DFT results

formula	symmetry	theory	mean distance d_avg of the 6 nearest atoms from the Sn site [angstrom]
Sn4SeS3Te4	Cm	r2SCAN+D3(BJ)	2.781
ZrSn3S3Se5	No. 8	r2SCAN+D3(BJ)	2.662
SnMgSe2	No. 12	r2SCAN	2.973
SnWS4	No. 8	r2SCAN+D3(BJ)	2.649
SnVSe3Te	No. 8	r2SCAN+D3(BJ)	2.782
SnHf2Se6	No. 12	r2SCAN+rVV10	2.712
ZrSnS2Se2	No. 12	r2SCAN+D3(BJ)	2.628
ordered SnS0.625Se0.125Te0.25	No. 10	r2SCAN	2.992
ordered SnS1.5Te0.25Se0.25	No. 6	r2SCAN+D3(BJ)	2.704
SnHf2SSe5	Cm	r2SCAN+D3(BJ)	2.686